DFT results

At the PET-MAD-S 1.6 (machine-learned potential) level, PdRh2La2 [#127] shows a V/N of 21.3 A^3/atom.